First-principles data

At the r²SCAN+rVV10 level, cubic Nb$_3$Pt (100) on cubic LiCl (100) shows a shortest nearest-neighbor distance across the interface of 2.69 Å and an interface dipole potential of 1.21 eV.